First-principles data

We ran r2SCAN on Sr3Pt3Ga8 in No. 12 and found that its volume is 19.7 Å³ per atom.

We ran r2SCAN+rVV10 on K3CeBi3Se8 in No. 166 and found that its volume is 31.7 Å³ per atom.